SevenNet-0 (machine-learned potential) gives NiGe$_4$ (P3$_1$21) a formation energy from the elements of 0.0 eV/atom. rev-vdW-DF2 gives Zr3S3Se2Te (P3m1) (-0.8% biaxial strain in the (0001) plane) a near-Fermi-level density of states (DOS, window half-width ≈ 0.2 eV) of 0.224 states/eV per atom, a strain energy of 1.414 meV per atom and an average in-plane normal stress (+ tensile, − compressive) of -1.106 GPa.